Simulation summary

Compound; Symmetry; Theory; Remark; Highest-frequency Γ mode without LO–TO splitting [cm-1]
Se6 Sn2 Te1; P-31m; MACE-MPA-0+D3(BJ) (machine-learned potential); without LO-TO splitting; 221